(-111) HfF4, ligand transfer F* + Hhfac → hfac* + HF, which hands hfac to a top Hf atom (originally bonded to 6 F), A = 1.78 nm² per surface cell by r2SCAN+rVV10 (remark: this method missed its lab check on barriers) => activation barrier (from the adsorbed state) 0.74 eV, transition-state energy (relative to the separated reactants) -0.46 eV, reverse barrier (from the adsorbed products) 0.73 eV, overall barrier (largest rise from any state to a later one, desorption included) 0.74 eV
solution-phase reaction NH3 + Si(OH)4 → Si(OH)3(NH2) + H2O (solvent: water), pure water as a continuum only, non-dissociated solutes at 1 mol/L by PBE0-D3(BJ)/SMD//B3LYP-D4 (remark: checked against only a few measurements) => Gibbs energy of reaction at 25 °C 42.2 kJ/mol
the gas-phase ion-pair formation e⁻ + HiPr-fmd → CH3CHNCHNHCH(CH3)2⁺ + CH3⁻ + e⁻, parent molecule: N,N'-diisopropylformamidine by ωB97M-V//ωB97X-D3(BJ) (remark: not checked against measurements) => thermochemical threshold energy at 0 K 8.68 eV
isolated Ru atom dissolved in borosilicate glass (B/Si = 4/15), q = 0, average of the lowest-energy sites of the cells by r2SCAN (remark: not checked against measurements; the glass is a bond-switching model) => solution energy (against bulk Ru) 5.05 eV, solution energy (against a free Ru atom) -1.22 eV
vanadium(III) bromide (VBr3) (R-3) by RPBE//rev-vdW-DF2 (remark: not checked against measurements; open d shells are described poorly without a U) => harmonic free energy of formation at 200 °C (from solid V and Br2 gas at 1 bar) -0.571 eV/atom, harmonic free energy of formation at 300 °C (from solid V and Br2 gas at 1 bar) -0.512 eV/atom, harmonic free energy of formation at 400 °C (from solid V and Br2 gas at 1 bar) -0.454 eV/atom
the aqueous cleavage of the Ge-Si bond of GeH(OH)2-SiH3 (a cluster model of SiGe) by HF2⁻, 3 further explicit waters, etchant at 1 mol/L, direct path with no adduct by ωB97M-V/SMD//B3LYP-D4 (remark: this method missed its lab check; ωB97M-V's barriers for Ge and SiGe are far above those from measured etch rates) => gas-phase electronic part of the Gibbs energy barrier at 25 °C -5.3 kJ/mol, continuum solvation part of the Gibbs energy barrier at 25 °C 86.9 kJ/mol, zero-point part of the Gibbs energy barrier at 25 °C 7.8 kJ/mol, thermal enthalpy part of the Gibbs energy barrier at 25 °C -1.3 kJ/mol, entropic (-TΔS) part of the Gibbs energy barrier at 25 °C 53.5 kJ/mol
baddeleyite (zirconia), fluorine at an interstitial site (F(i)), net spin moment: 2 μB for charge +1, 1 μB for charge 0, metastable defect configuration for charge +1 by DD-r2SCAN (remark: the same atoms are lower as another defect) => mass-weighted displacement ΔQ between the charge states (+1/0) 2.54 amu^½ Å, largest displacement of an atom between the charge states (+1/0) 0.15 Å
CH2CHCHCH2O(a) → CH2CHCHCH2(a) + O(a) on the Rh(211) facet by rev-vdW-DF2 => C-O distance in the transition state (breaking bond) 1.94 Å, magnitude of the transition state's imaginary frequency (rigid slab) 434 cm-1, net Bader charge on the adsorbate in the transition state -0.62 e, zero-point correction to the forward barrier -0.07 eV
V_O with 2 N substituted for 2 adjacent O near the amorphous SiO2/amorphous InGaZnO4 interface (model 2), in the amorphous InGaZnO4, 6.6 Å away from interface 1 by TASK (remark: one site in one model; a metastable level in HSE06; the glass itself may hold the carrier; the same calculation in HSE06 missed its lab check) => transition level above valence band of amorphous InGaZnO4 (+1/0) 0.28 eV
In-Ga-O in the amorphous phase (In:Ga at. ratio 1:1), Ga atom (bonded to 5 O; 3.12 Å from the defect) at interstitial H (charge -1; as a hydroxyl; nearest metals Ga at 2.5 Å, Ga at 2.5 Å, Ga at 2.5 Å, In at 2.5 Å and Ga at 3.1 Å) by LAK on r2SCAN geometries (remark: such values missed their lab check; a learned potential made the glass; metals trap two of the electrons, and in HSE06 such forms are almost never as stable as charge +1; includes a lasting rearrangement of the glass) => quadrupole coupling C_Q of ⁷¹Ga -13.6 MHz
F in place of one W atom 4.4 Å below the W(110) surface, F relaxes off the site by r2SCAN+rVV10 on rescaled rev-vdW-DF2 geometries (remark: the same calculation in rev-vdW-DF2 missed its lab check on pure metals) => substitution energy (F taken from gaseous HF minus ½ H2, W returned to solid W) 4.92 eV
bare Ru(0001), reaction Hf(NO3)4 → HfN4O12* (with its ring open) at a full inhibitor layer of butanethiol (bound by BuSH → C4H9S* + ½ H2; 5.7 per nm²), 1.57 nm² cell, gas at 10 Pa by transition-state theory on optB88-vdW//r2SCAN+rVV10 (remark: not checked against measurements; a product has no bond to the surface, and might desorb; an unconfirmed saddle; the adsorbed precursor is ionized, so this holds only at about one per cell; the inhibitors move aside, over an unknown barrier; with estimated vibrations) => log10 of the net rate per site in s⁻¹, ignoring competing reactions (150 °C) -22.2, log10 of the net rate per site in s⁻¹, ignoring competing reactions (250 °C) -18.4, log10 of the net rate per site in s⁻¹, ignoring competing reactions (350 °C) -15.7
Si(100)-(2×1) with one Si–OH and one Si–H per dimer and all Si–OH sites along the same edge of the row, full inhibitor layer of butanethiol (bound by BuSH + OH* → C4H9S* + H2O), surface cell area 1.18 nm², 3.4 molecules nm⁻² by r2SCAN+rVV10 (remark: this layer may not form) => diameter of the widest opening once the most weakly held molecule is removed 3.1 Å, fraction of the surface covered by the molecules' van der Waals spheres 0.88, diameter of the widest opening 2.7 Å, mean height of the molecules' top atoms above the surface 4.7 Å
reaction SiCl(OH)3(g) + e⁻ → SiCl(OH)2⁺(g) + OH⁻(g) + e⁻ by ωB97M-V//ωB97X-D3(BJ) (remark: not checked against measurements) => thermochemical threshold energy at 0 K 11.12 eV
amorphous Si2N2O, reaction Si-N + H2 → Si-H + H-N of one molecule with one Si-N bond, at one 1.77 Å bond picked for a low transition state, with the attacked Si bonded to 4 N, and the leaving N to 3 Si at angles of 120° and 132° to the bond by r2SCAN on r2SCAN+rVV10 geometries (remark: barely checked against measurements; a learned potential made the glass; other bonds change too; probably about 0.2 eV too low, to judge by coupled cluster on molecules; the highest of 2 saddles) => transition-state energy (relative to the free gas and the empty glass) 1.34 eV, activation barrier (from the molecule's lowest state beside the bond) 0.68 eV
Ti at the Σ11 (332)[1-10] symmetric tilt grain boundary in fcc Cu, one solute atom per 1.20 nm² by RPBE (remark: only its sign in r2SCAN was checked against measurements) => Rice-Wang change in the work of separation per solute atom (negative if embrittling) (solute at its most stable site on either fracture surface) 0.07 eV
(111)-oriented polar orthorhombic Hf0.5Zr0.5O2 (space group Pca2_1) between short-circuited (0001)-oriented ruthenium electrodes, 6 cation planes thick, ordered alloy, hcp Ru strained to fit the film, abrupt single-domain model, polarization counted from cubic fluorite, with 1/2 O added and 1/2 H added for each outermost cation at its top interface, polarized toward the top interface, at the interface that the polarization points toward by r2SCAN+rVV10 (remark: not checked against measurements; the film became distorted at an interface; the film reconstructed here) => areal density of contacts from the film's Hf to the electrode's Ru 13.3 per nm², shortest length of contacts from the film's Hf to the electrode's Ru 3.19 Å, mean length of contacts from the film's Hf to the electrode's Ru 3.56 Å, areal density of contacts from the film's Zr to the electrode's Ru 11.0 per nm², shortest length of contacts from the film's Zr to the electrode's Ru 3.40 Å, mean length of contacts from the film's Zr to the electrode's Ru 3.52 Å
decomposition of adsorbed SiBr3I to adsorbed SiBr2I and adsorbed Br on silicon-terminated TiSi(210) (indexed with b < c < a) by harmonic transition-state theory on r2SCAN+rVV10//rev-vdW-DF2 (remark: the same calculation in rev-vdW-DF2 missed its lab check on barriers; it probably has a faster way to split; no saddle, as the path falls straight to the products) => log10 of the forward rate constant in s⁻¹ (200 °C) 11.8, log10 of the forward rate constant in s⁻¹ (300 °C) 11.9, log10 of the forward rate constant in s⁻¹ (400 °C) 12.0, log10 of the backward rate constant in s⁻¹ (300 °C, per site at unit coverages) -5.2, log10 of the reaction probability per collision from the gas (300 °C) 0.0
BaZnPb intermetallic (P6_3/mmc), DFT-r2SCAN optimised crystal structure by r2SCAN + spin-orbit coupling + Boltzmann transport with a constant mean free path (remark: not checked against measurements) => transverse orbital magnetoresistance Δρ/ρ (averaged over three axes, with field times mean free path at 100 T nm) 1.7 %, transverse orbital magnetoresistance Δρ/ρ (averaged over three axes, with field times mean free path at 1000 T nm) 89 %, longitudinal orbital magnetoresistance Δρ/ρ (averaged over three axes, with field times mean free path at 100 T nm) 0.12 %, longitudinal orbital magnetoresistance Δρ/ρ (averaged over three axes, with field times mean free path at 1000 T nm) 2.3 %
intermediate in the aqueous cleavage of the Si-O bond of Si(OH)2-O in the ring Si(OH)2O(SiH2O) (a cluster model of strained SiO2) by water (helped by H3PO4), 3 further explicit waters, etchant at 1 mol/L, associative path; at this point: adduct by B3LYP-D4/C-PCM => Si-O distance (bond to the leaving group) 1.792 Å
osmium monosilicide (OsSi) (Pm-3m), DFT-r2SCAN optimised crystal structure by HSE06 + Boltzmann transport with a constant mean free path (remark: the same calculation in r2SCAN missed its lab check; the mean Hall coefficient's sign depends on the scattering that is assumed) => apparent carrier density from the size of the mean Hall coefficient at 295 K 28.9 ×10²² cm⁻³, Hall mobility at 295 K per nm of mean free path 0.139 cm²/(V s)
amorphous InGaZnO4, O atom (bonded to 1 In, 1 Ga and 2 Zn; to 2 In and 2 Zn without the defect; 1.78 Å from the defect) at an O vacancy holding one H (charge -1; as H on metal; the missing O was bonded to 2 In and 1 Zn; nearest metals In at 2.0 Å, In at 2.1 Å, Zn at 2.4 Å, Ga at 2.8 Å and Ga at 2.9 Å) by LAK on r2SCAN geometries (remark: such values missed their lab check; a learned potential made the glass; metals trap two of the electrons, and in HSE06 such forms are almost never as stable as charge +1) => quadrupole coupling C_Q of ¹⁷O 2.16 MHz
B20 PtAl, DFT-r2SCAN optimised crystal structure by r2SCAN + spin-orbit coupling + Boltzmann transport with a constant mean free path (remark: not checked against measurements) => transverse orbital magnetoresistance Δρ/ρ (averaged over three axes, with field times mean free path at 100 T nm) 2.4 %, transverse orbital magnetoresistance Δρ/ρ (averaged over three axes, with field times mean free path at 1000 T nm) 86 %, longitudinal orbital magnetoresistance Δρ/ρ (averaged over three axes, with field times mean free path at 100 T nm) 0.41 %, longitudinal orbital magnetoresistance Δρ/ρ (averaged over three axes, with field times mean free path at 1000 T nm) 6.8 %
In-Ga-O in the amorphous phase (In:Ga at. ratio 1:2), O atom (bonded to 2 In and 1 Ga; 2.41 Å from the defect) at interstitial H (charge -1; as a hydroxyl; nearest metals In at 2.4 Å, In at 2.7 Å, In at 2.7 Å, In at 2.8 Å and In at 3.0 Å) by r2SCAN (remark: such values missed their lab check; a learned potential made the glass; it may ionize in a larger cell; metals trap two of the electrons, and in HSE06 such forms are almost never as stable as charge +1; includes a lasting rearrangement of the glass) => quadrupole coupling C_Q of ¹⁷O 5.54 MHz, field-gradient asymmetry η 0.40
gallium nitride (GaN) (P6_3mc), wurtzite phase, under uniaxial tensile stress in the [2-1-13] direction by PBEsol (remark: the same calculation in r2SCAN missed its lab check) => ideal tensile strength (first peak of the true stress) 35.9 GPa
gas-phase dissociative ionization e⁻ + PH2(NHtBu) → PH(NHtBu)⁺ + H + 2 e⁻ by PBE0-D3(BJ)//ωB97X-D3(BJ) (remark: not checked against measurements) => thermochemical threshold energy at 0 K 9.76 eV
gas-phase reaction SiH2(NEt2)2 + HF → SiH2F(NEt2) + HNEt2 by transition-state theory on ωB97M(2)//PBE0-D3(BJ) (remark: not checked against measurements; the barrier from the reactants' complex may be much higher) => log10 of the rate per molecule in s⁻¹ under 100 Pa of the co-reactant (200 °C) 0.9, log10 of the rate per molecule in s⁻¹ under 100 Pa of the co-reactant (300 °C) 1.1, log10 of the rate per molecule in s⁻¹ under 100 Pa of the co-reactant (400 °C) 1.2
Al–Br bond cleavage (Al(CH3CH(CH2)CH3)3Br* → Al(CH3CH(CH2)CH3)3* + Br*) on the Al termination of γ-TiAl(110) by RPBE//rev-vdW-DF2 (remark: only an estimate, as no saddle converged) => activation barrier from the adsorbed reactant 0.39 eV
scandium trialuminide (Al3Sc) (Pm-3m), dissolved Ru, rich limits from the elemental reference phases or the onset of spontaneous vacancy formation, neglecting secondary compound phases by r2SCAN (remark: this method missed its lab check) => equilibrium activation energy of diffusion by Al vacancies, from its most stable site (Al-rich) 3.56 eV, equilibrium activation energy of diffusion by Al vacancies, from its most stable site (Sc-rich) 2.91 eV
adsorbed Ta[N(CH3)2]5 on the silicon-terminated (10-12) surface of TaSi2 by rev-vdW-DF2 => zero-point energy change on adsorption 0.02 eV, net Bader charge on the adsorbate 0.04 e, work function change on adsorption (one adsorbate per 2.04 nm²) -0.66 eV, highest harmonic wavenumber of the adsorbate 3061 cm-1
the reaction 6 Zn(C2H5)2(g) + 2 MoOF4(g) → Mo(s) + MoO2F2(g) + 6 Zn(C2H5)F(g) + 3 C2H4(g) + 3 C2H6(g) by optB88-vdW//rev-vdW-DF2 (remark: this method missed its lab check, putting depositions too far uphill) => electronic reaction energy -0.51 eV, reaction free energy with each gas at 1 bar (200 °C) -4.05 eV, reaction free energy with each gas at 1 bar (300 °C) -4.74 eV, reaction free energy with each gas at 1 bar (400 °C) -5.42 eV
K–Co pair (neutral atoms, isolated), lowest state found, E(AB) − E(A) − E(B) by scalar-relativistic r2SCAN (remark: not checked against measurements) => interaction energy (0.5 Å apart) 981.1 eV, interaction energy (0.6 Å apart) 529.8 eV, interaction energy (0.7 Å apart) 287.0 eV